First-principles data

Pb2TiNbO6 (P4/mmm) by LDA -> volume 12 Å³ per atom
NiIn2 (P-3m1) by r2SCAN -> volume 19 Å³ per atom
SrCu2As2 (I4/mmm) by PBEsol -> volume 18 Å³ per atom
AsPN2Cl4 (Cm) by PET-OMat-S+D3(BJ) (machine-learned potential) -> volume 24 Å³ per atom